- Sr2Pt3In4 (#189), (11-20) facet, top layer half a plane of In, then 2 Sr: r2SCAN vacuum work function 3.39 eV
- CrSi (#198), (110) facet, top layer half a plane of Si, then CrSi: r2SCAN vacuum work function 4.47 eV; vs lab value: CrSi (P213): work function = 3.47 eV (298 K)
- Sc6Se2S (#14), (010) facet, top layer half a plane of Sc, then Se: r2SCAN vacuum work function 3.19 eV
- Sr2CaMg (P4mm), (100) surface, ending in half a plane of SrCa over SrMg: r2SCAN vacuum work function 2.80 eV
- Zr3Ti2Ga3 (#193), (10-11) facet, top layer TiGa, then ZrGa: r2SCAN vacuum work function 3.82 eV
- Zr2TiZn3 (#123), (001) facet, top layer Zr, then Zn: r2SCAN vacuum work function 4.07 eV
- Ca3Co4P4 (#217), (100) facet, top layer half a plane of Ca, then 2 Co: r2SCAN vacuum work function 2.74 eV
- Zr5Ga (#65), (110) facet, top layer Zr, then Zr and Zr: r2SCAN vacuum work function 3.47 eV
- LaPt2Ge2 (#14), (001) facet, top layer Pt, then LaPtGe: r2SCAN vacuum work function 4.07 eV
- LaNi4B (#191), (0001) facet, top layer LaNi2, then 3 Ni: r2SCAN vacuum work function 3.41 eV
- Mo3Co2N (#213), (110) facet, top layer N (out of Co2N), then 2 Mo: r2SCAN vacuum work function 3.82 eV
- Tb2Rh3Sn5 (Cmc21), (100) surface, ending in Tb2Rh3Sn5 over Tb2Rh3Sn5: r2SCAN vacuum work function 4.26 eV
- rock-salt HfN (#225), (111) facet, top layer Hf, then N: r2SCAN vacuum work function 4.60 eV; vs lab value: HfN (Fm-3m): work function = 3.7 eV
- Ba2IrPtZn6 (Fm-3m), (110) surface, ending in half a plane of Zn over Ba2IrPtZn2: r2SCAN vacuum work function 3.37 eV
- PuCu2Si2 (#139), (101) facet, top layer Cu, then Si: r2SCAN vacuum work function 4.71 eV
- Sc2MgPd4Al (#123), (001) facet, top layer half a plane of Pd, then ScAl: r2SCAN vacuum work function 4.26 eV